[r²SCAN+rVV10 on r²SCAN geometries] an extra Ir atom in amorphous Sc2O3, charge 0, mean over cells (remark: not checked against measurements; a learned potential made the glass): barrier to diffuse 10 Å from its lowest-energy site = 2.13 eV
[HSE06] 3C-SiC (space group F-43m), B on C's site next to P on Si's site, 3C polytype, charge +1, spin 1/2, about Cs symmetry, nucleus: C with 4 Si at 1.89 Å, 6.16 Å from the atom with the most spin, mean of 2 alike (remark: probably depends on the cell's size): principal ¹³C hyperfine coupling constant of smallest magnitude = 1.10 MHz, principal ¹³C hyperfine coupling constant of intermediate magnitude = 1.13 MHz, principal ¹³C hyperfine coupling constant of largest magnitude = 8.03 MHz, core-polarization contribution to the ¹³C isotropic hyperfine coupling constant = -2.54 MHz
[one-shot HSE06 on r²SCAN+rVV10 orbitals and geometries] a free-standing (001) film of 6 cation layers cut from polar orthorhombic (Pca21) Hf0.5Zr0.5O2, polar axis c, Hf and Zr in alternate planes, at +1.5% biaxial strain, with 1 × (OH⁻ added on the positive face and H⁺ added on the negative face) per 27 Å² cell (remark: not checked against measurements; rough, as the bare film leaves this phase): ΔE_rxn per pair of charges added to the faces (clean-slab reference, H2O consumed, exothermic if negative) = -0.544 eV
[PBEsol on r²SCAN geometries] an extra Au atom in amorphous Si3N4, charge +1, Fermi level at mid-gap, mean over cells' lowest sites (remark: not checked against measurements; a learned potential made the glass; the guest binds to a flaw of the glass in some cells; the glass settled further in some cells): formation energy in the Au-rich limit (bulk Au reference) = 2.06 eV, E_sol (ref. free Au atom) = -1.67 eV